First-principles data

According to HSE06, Fe on Ga's site next to a vacancy of Ga in wurtzite GaN [P63mc] (charge -2, spin 3, about C1 symmetry, nucleus: Ga with 4 N at 1.92 to 1.96 Å, 5.54 Å from the atom with the most spin) (remark: the isotropic part lacks core polarization) has a principal ⁶⁹Ga hyperfine value (smallest in size) of -17.0 MHz, a principal ⁶⁹Ga hyperfine value (middle in size) of -17.3 MHz and a principal ⁶⁹Ga hyperfine value (largest in size) of -17.5 MHz.